1. GaSe, two-dimensional crystal, +1% uniaxial strain along the shortest lattice vector: GGA-PBE lowest zone-centre optic mode frequency (negative when imaginary) 55.33 cm⁻¹